{"compound": "HgGe4S5", "space_group": "I4/mmm, tetragonal", "system": "on the lattice of PbGe4S5", "method": "vdW-DF-C09", "density of states within about 0.2 eV of the Fermi energy [states/eV per atom]": 0.116}
{"compound": "PbSrHfTiO6", "space_group": "Pmm2, orthorhombic", "method": "PW91", "reciprocal of the direction-averaged inverse hole effective mass [m₀]": 0.561}
{"compound": "Sr3Si2P4", "space_group": "C2/c, monoclinic", "system": "on the lattice of Sr3Si2As4", "method": "r²SCAN", "calculated bandgap energy [eV]": 1.3}
{"compound": "LuScGa6N8", "space_group": "C2/m, monoclinic", "method": "r²SCAN", "remark": "doubtful: the gap is so narrow that the bands may be inverted", "reciprocal of the direction-averaged inverse hole effective mass [m₀]": 0.353}
{"compound": "In3Al2N5", "space_group": "Imm2, orthorhombic", "method": "HSEsol", "calculated minimum direct band gap [eV]": 1.786, "experimental value": "Al0.40In0.60N (alloy, P63mc): optical gap = 2.3 eV (film, 298 K, apparent gap, high residual carrier concentration, optical transmittance)"}
{"compound": "Ti5SiC6", "space_group": "P31m, trigonal", "method": "MACE-MPA-0 (machine-learned potential)", "ΔHf [eV per atom]": -0.4}
{"compound": "metallic rhodium (Rh)", "space_group": "Fm-3m, cubic", "method": "LDA", "density of states within about 0.2 eV of the Fermi energy [states/eV per atom]": 1.250, "average Fermi velocity [10⁵ m/s]": 6.347, "shear modulus (VRH average) [GPa]": 184.8, "Hill-averaged Young's modulus [GPa]": 465.3, "elastic stiffness c11 [GPa]": 503.9, "elastic stiffness c12 [GPa]": 231.0, "experimental value": "shear modulus = 149 GPa, Young's modulus = 378 GPa, C11 = 413 GPa (single crystal), C12 = 194 GPa (fcc, 300 K)"}
{"compound": "germanium monotelluride (GeTe)", "space_group": "P6_3mc, hexagonal", "method": "HSE03", "calculated bandgap energy [eV]": 0.7, "experimental value": "GeTe (amorphous): optical gap = 0.7 eV (amorphous)"}
{"compound": "PbSrSn2Se6", "space_group": "Imm2, orthorhombic", "method": "PET-MAD-S 1.6 (machine-learned potential)", "frequency of the lowest Γ-point optical mode (negative values denote imaginary frequencies) [1/cm]": -60.08}
{"compound": "Sr2LaFeO6", "space_group": "R-3", "method": "GGA-PBE", "electron band mass [m₀]": 1.05}
{"compound": "silver gallium telluride (AgGaTe2)", "space_group": "R3m, rhombohedral", "method": "optB88-vdW", "density of states within about 0.2 eV of the Fermi energy [states/eV per atom]": 0.620, "average Fermi velocity [10⁵ m/s]": 5.698}
{"compound": "SrCoCO2", "space_group": "P4/mmm", "method": "GGA-PBEsol", "mass density [g/cm^3]": 5.592, "mean nearest-neighbour distance [Å]": 2.038, "cell length a [Å]": 4.016, "cell length c [Å]": 3.508, "mean C-site bond distance (CN = 2) [Å]": 1.754}
{"compound": "Bi3SbSe6", "space_group": "R3m, rhombohedral", "method": "LDA", "ΔHf [eV per atom]": -0.3}
{"compound": "Ag2LiCl2Br", "space_group": "P3m1, trigonal", "method": "GLLB-SC", "remark": "doubtful", "reciprocal of the direction-averaged inverse hole effective mass [m₀]": 0.787}
{"compound": "Co2Cl3Br3", "system": "sheet", "method": "LDA", "remark": "without LO-TO splitting", "highest Γ-point phonon frequency [1/cm]": 359}
{"compound": "BaPbTi2O6", "space_group": "Pmm2, orthorhombic", "method": "MACE-MPA-0 (machine-learned potential)", "V/N [Å³ per atom]": 14}
{"compound": "Bi2CoAlO6", "space_group": "P4/mmm, tetragonal", "method": "GGA-PBE", "V/N [Å³ per atom]": 11}
{"compound": "Mn2SeTe", "space_group": "R3m, rhombohedral", "system": "spins ferromagnetic", "method": "GGA-PBE", "remark": "doubtful", "density of states within about 0.4 eV of the Fermi energy [states/eV per atom]": 0.521, "spin polarisation near the Fermi level [%]": -31.93}
{"compound": "SiVP3", "space_group": "Pnma", "method": "GGA-PBE", "ΔHf [eV per atom]": -0.2}
{"compound": "wurtzite zinc(II) selenide", "space_group": "P6_3mc, hexagonal", "method": "GGA-PBE", "cell length a [Å]": 4.050, "cell length c [Å]": 6.652, "mass density [g/cm^3]": 5.073, "mean nearest-neighbour distance [Å]": 2.483, "d_min(Zn–first shell) [Å]": 2.483, "longest Zn bond length in the first coordination shell [Å]": 2.490, "experimental value": "a = 3.98, c = 6.53 Å (wurtzite), density = 5.26 g/cm³ (wurtzite, 300 K)"}
{"compound": "Cd2ZrTiO4S2", "space_group": "I4mm, tetragonal", "method": "LDA", "remark": "without LO-TO splitting", "highest Γ-point phonon frequency [1/cm]": 847}
{"compound": "WGeSi", "space_group": "I4mm, tetragonal", "method": "PW91", "density of states within about 0.2 eV of the Fermi energy [states/eV per atom]": 0.181, "average Fermi velocity [10⁵ m/s]": 4.701}
{"compound": "NaNbSe2", "space_group": "P6_3/mmc, hexagonal", "system": "-2.4% biaxial strain in the (0001) plane", "method": "MACE-MPA-0 (machine-learned potential)", "strain energy per atom [meV/atom]": 13.88, "mean in-plane stress σ∥ (positive = tensile) [GPa]": -4.478}
{"compound": "TiTaNbCo9", "space_group": "P4mm, tetragonal", "system": "+3% biaxial strain in the (110) plane", "method": "SCAN", "density of states within about 0.4 eV of the Fermi energy [states/eV per atom]": 0.877, "strain energy per atom [meV/atom]": 32.76, "mean in-plane stress σ∥ (positive = tensile) [GPa]": 14.43}
{"compound": "Y6ScAlN8", "space_group": "C2/m, monoclinic", "method": "PET-MAD-S 1.6+D3(BJ) (machine-learned potential)", "ΔHf [eV per atom]": -1.9}
{"compound": "SnO2", "space_group": "P42/nmc", "method": "GW (G₀W₀@LDA)", "calculated bandgap energy [eV]": 2.5, "experimental value": "SnO2 (P42/mnm): band gap = 3.5 eV (approximate)"}
{"compound": "Sn4Hf3GeN8", "space_group": "Pm", "system": "+0.5% biaxial strain in the (100) plane", "method": "PET-OMat-S (machine-learned potential)", "strain energy per atom [meV/atom]": 0.308, "mean in-plane stress σ∥ (positive = tensile) [GPa]": 0.577}
{"compound": "Sn2GeSiO8", "space_group": "Cmm2, orthorhombic", "method": "SevenNet-0 (machine-learned potential)", "shear modulus (VRH average) [GPa]": 105.2, "Hill-averaged Young's modulus [GPa]": 267.1}
{"compound": "sodium tetrachloroindate (NaInCl4)", "space_group": "R-3m, rhombohedral", "method": "revTPSS", "calculated minimum direct band gap [eV]": 2.691}
{"compound": "MoCo2", "space_group": "Fd-3m", "method": "GGA-PBE", "mass density [g/cm^3]": 9.739, "mean nearest-neighbour distance [Å]": 2.480, "cell length a [Å]": 6.632, "mean Mo-site bond distance (CN = 16) [Å]": 2.780}
{"compound": "ScInO3", "space_group": "R32", "system": "R32 order with 88% unlike pairs", "method": "MACE-MPA-0 (machine-learned potential)", "V/N [Å³ per atom]": 13}
{"compound": "GeSi3C3Sn", "space_group": "Pm", "method": "PET-OMat-S (machine-learned potential)", "ΔHf [eV per atom]": 0.3}